First-principles data

LiRhPb2 (space group Cmcm)
functional: DFT-r2SCAN
formation energy from the elements: -0.18 eV atom⁻¹

SmAgSi (space group P-62m)
functional: DFT-r2SCAN
formation energy from the elements: -0.62 eV atom⁻¹